Computed values

r²SCAN+rVV10 gives SnTe5Zr4 (space group C2/m, no. 12) an E_form of -0.9 eV/atom.
r2SCAN predicts that GaSY2 (space group Cmcm, no. 63) has an E_form of -1.5 eV/atom.
r2SCAN predicts that CaIr2B2 (space group Fddd) has an E_form of -0.8 eV/atom.
r2SCAN predicts that Ti4NiGe3 (space group I4/mcm) has an E_form of -0.6 eV/atom.
r2SCAN gives Al3NiPd2Sc3 (space group P-62m, no. 189) an E_form of -0.8 eV/atom.
r²SCAN+rVV10 gives C7H5Cl2N3 (space group P-1, no. 2) an E_form of 0.1 eV/atom.
r2SCAN predicts that AgAl2Ba2 (space group C2/c, no. 15) has an E_form of -0.2 eV/atom.
r²SCAN+rVV10 predicts that K2Na2US4 (space group C2/m) has an E_form of -1.5 eV/atom.
r2SCAN gives Cu2Au12Zn5 (space group C2/m) an E_form of -0.1 eV/atom.
r²SCAN+rVV10 predicts that AlBi2Cs2Na (space group Ibam, no. 72) has an E_form of -0.5 eV/atom.
r2SCAN gives AuBa6PtRh2 (space group R3, no. 146) an E_form of -0.4 eV/atom.
r2SCAN gives BaCa4Pd2 (space group Ima2, no. 46) an E_form of -0.4 eV/atom.
r²SCAN+rVV10 predicts that C24H24O18Yb2 (space group P-1, no. 2) has an E_form of -0.8 eV/atom.
r²SCAN+rVV10 predicts that Br6CaLaRb (space group P-31c, no. 163) has an E_form of -2.2 eV/atom.
r2SCAN predicts that BaSrMg2F8 (space group I-4) has an E_form of -3.9 eV/atom.
r2SCAN predicts that CoRu7 (space group P-6m2) has an E_form of 0.1 eV/atom.